Calculated properties

PdSeO3 in P21/m, Er on Pd's site, in equilibrium with the phases into which the crystal would decompose / r²SCAN+rVV10 with HSE06 band edges (remark: further charges may be stable) / formation energy with Fermi level in mid gap 2.67 eV
cesium lithium titanium oxide Cs$_{3}$LiTi$_{7}$O$_{16}$ in No. 1, native O interstitial, in the growth limit that most favours this defect / r²SCAN with HSE06 band edges / formation energy with Fermi level in mid gap 1.84 eV
Lu$_{2}$O$_{2}$(O$_{2}$) in No. 12, N incorporated on the O sublattice, 4i site, fractional coordinates 0.4, 0, 0.55, in equilibrium with the competing phases the host would decompose into / r²SCAN with HSE06 band edges / formation energy with Fermi level in mid gap 3.99 eV
Be$_{2}$TeSe in No. 122, Be vacancy defect, in the growth limit that most favours this defect / r²SCAN with HSE06 band edges (remark: further charges may be stable) / formation energy with Fermi level in mid gap 1.01 eV
La3ZnAlS7 in P63, no. 173, N replacing S, growth environment in which the defect forms most readily, lattice site 2b (1/3, 2/3, 0.78) / r²SCAN with HSE06 band edges / formation energy with Fermi level in mid gap 2.43 eV
Ag$_{2}$In$_{2}$SeS$_{3}$ in No. 5, H interstitial, in the growth limit that most favours this defect / r²SCAN+rVV10 with HSE06 band edges / formation energy with Fermi level in mid gap 1.08 eV
Mg2Mo3O8 in P63mc, Cl on O's site, site 2a at 0 0 0.08, in the growth that favours it most / r²SCAN with HSE06 band edges (remark: further charges may be stable) / formation energy with Fermi level in mid gap 0.36 eV
C10H10Na2O8S2 in P21/c, H vacancy, site 4e at 0.32 0.24 0.87, in equilibrium with the phases into which the crystal would decompose / r²SCAN+rVV10 with HSE06 band edges / formation energy with Fermi level in mid gap 2.19 eV
Na$_{2}$Li(NH$_{2}$)$_{3}$ in No. 84, native H interstitial, host decomposition products as atomic reservoirs / r²SCAN with HSE06 band edges / formation energy with Fermi level in mid gap -0.13 eV
LiNbCl$_{6}$ (lithium hexachloroniobate) in No. 148, Li vacancy defect, in the growth limit that most favours this defect / r²SCAN+rVV10 with HSE06 band edges (remark: The perfect crystal gains by a distortion that a defect or a carrier set off in another calculation, so it is probably unstable at 0 K, and these numbers are for the undistorted form) / formation energy with Fermi level in mid gap 0.79 eV
Hf$_{2}$TeS$_{6}$ in No. 12, Te on the Hf site, in the growth limit that most favours this defect / r²SCAN+rVV10 with HSE06 band edges (remark: further charges may be stable) / formation energy with Fermi level in mid gap 0.15 eV
BaAu2P4 in Fddd, Ba vacancy, in the growth that favours it most / r²SCAN with HSE06 band edges (remark: further charges may be stable) / formation energy with Fermi level in mid gap 1.07 eV